With PBEsol, we obtain for AlNi in R-3m, no. 166 (remark: doubtful) a mean magnitude of the group velocity on the Fermi surface of 4.140 10⁵ m/s. With optB88-vdW, we obtain for CsCl-type MgSc (remark: doubtful) a mean magnitude of the group velocity on the Fermi surface of 3.071 10⁵ m/s.